crystal & space group & case & theory & remark & result & experiment \\
\hline
MgTe & P4$_2$/mnm, No. 136 & at a pressure of 1 GPa & PBEsol & without LO-TO splitting & ω$_{max}$(Γ) 279 cm-1 & - \\
CdCa$_2$Te$_3$ & P$\bar{3}$m1, No. 164 & lattice fixed to that of Ca$_2$MgTe$_3$ & LDA & - & calculated bandgap 0.99 eV & - \\
SnGe$_3$ & Pmn2$_1$, No. 31 & - & LAK & doubtful: it includes the strain energy of another functional's geometry & enthalpy of formation 0.08 eV/atom & - \\
wurtz-stannite Cu$_2$MgSiS$_4$ & - & +0.5% equibiaxial strain in (001) & PBEsol & - & lowest optical phonon frequency at Γ (imaginary shown as negative) 58.25 cm-1; direction-averaged optical dielectric constant 6.887; n$_∞$ (orientational average) 2.624 & - \\
ZnGa2Se2S2 & C2 & - & HISS+SOC & - & B$_0$ 51 GPa & - \\
c-BN & - & uniaxially strained by +2.4% along [111] & PBEsol & - & calculated bandgap 4.21 eV & unstrained BN (cubic (zincblende), F-43m): band gap 6.0 eV (indirect) \\
Zr2SbS & R3m & on the lattice of Ti2SbS & r2SCAN & - & e-ph resistivity at 300 K (I ∥ ab) 18.53 μΩ cm; c-axis electron-phonon resistivity at 300 K 17.13 μΩ cm; electron-phonon coupling constant λ 0.477; electron mean free path λ (300 K) 6.872 nm & - \\
LuY$_3$B$_4$ & Cm, No. 8 & - & LAK & - & mean density of states in a window of roughly ±0.4 eV centred on E$_F$ 0.577 states/eV per atom & - \\
Pt$_2$YBa & Amm2, No. 38 & - & PBEsol & without LO-TO splitting & ω$_{max}$(Γ) 141 cm-1 & - \\
CsBr$_2$ & C2/m, No. 12 & - & LDA & without LO-TO splitting & ω$_{max}$(Γ) 229 cm-1 & - \\
Ga$_2$MgTe$_4$ & R$\bar{3}$m, No. 166 & - & r2SCAN & - & electron effective mass 0.10 m0 & - \\
Hf2Nb2CN3 & P-3m1 & - & PBEsol & - & B$_0$ 292 GPa & - \\